Within PET-OMat-S (machine-learned potential), trigonal La₂Pd₃NiAl₂ (No. 156) is found to have a C44 of 23.54 GPa, a ν_VRH of 0.340, a longitudinal sound speed in the polycrystalline material of 4.093 km/s, a transverse sound velocity vt of the polycrystalline aggregate of 2.014 km/s and a Debye temperature from elastic constants of 246.1 K.

hexagonal Ta₂Ti₃CN₄ (No. 187) was studied in PET-OMat-S (machine-learned potential), where its C44 equals 123.0 GPa, its ν_VRH equals 0.242, its longitudinal sound speed in the polycrystalline material equals 7.382 km/s, its transverse sound velocity vt of the polycrystalline aggregate equals 4.304 km/s and its Debye temperature from elastic constants equals 650.3 K.

Within SevenNet-0 (machine-learned potential), tetragonal NiZnAl₄ (No. 141) is found to have a C44 of 28.44 GPa, a ν_VRH of 0.367, a longitudinal sound speed in the polycrystalline material of 5.510 km/s, a transverse sound velocity vt of the polycrystalline aggregate of 2.527 km/s and a Debye temperature from elastic constants of 331.9 K.

Li3AgCl4 (I-42m) was studied in SevenNet-0 (machine-learned potential), where its C44 equals 10.70 GPa, its ν_VRH equals 0.362, its longitudinal sound speed in the polycrystalline material equals 3.699 km/s, its transverse sound velocity vt of the polycrystalline aggregate equals 1.720 km/s and its Debye temperature from elastic constants equals 203.4 K.

tetragonal LiCa₂NS (No. 123) was studied in PET-OMat-S (machine-learned potential), where its C44 equals 36.48 GPa, its ν_VRH equals 0.174, its longitudinal sound speed in the polycrystalline material equals 7.326 km/s, its transverse sound velocity vt of the polycrystalline aggregate equals 4.601 km/s and its Debye temperature from elastic constants equals 578.0 K.

Within GGA-PBEsol, cubic NaAg₃TiSe₄ (No. 215) is found to have a C44 of 4.53 GPa, a ν_VRH of 0.402, a longitudinal sound speed in the polycrystalline material of 3.032 km/s and a Debye temperature from elastic constants of 139.8 K.

tetragonal YTiSe (No. 129) was studied in MACE-MPA-0 (machine-learned potential), where its C44 equals 42.86 GPa and its ν_VRH equals 0.257.

Within PET-MAD-S 1.6 (machine-learned potential), tetragonal ordered Zr₀.₅Ti₀.₅Ir₃ (No. 123) is found to have a C44 of 211.7 GPa, a ν_VRH of 0.228, a longitudinal sound speed in the polycrystalline material of 5.098 km/s, a transverse sound velocity vt of the polycrystalline aggregate of 3.027 km/s and a Debye temperature from elastic constants of 405.5 K.